WTaS<sub>3</sub>Se, freestanding sheet by PBEsol (remark: doubtful) => work function φ 5.84 eV
WMoTe4, sheet, -1.5% biaxial strain in its plane by PBEsol => work function φ 4.36 eV
Ti<sub>2</sub>SSe<sub>3</sub>, freestanding sheet by r2SCAN+rVV10 => work function φ 5.48 eV
PdTaNbS<sub>6</sub>, freestanding sheet, ε<sub>biax</sub> = +1% in plane by AM05 => work function φ 5.51 eV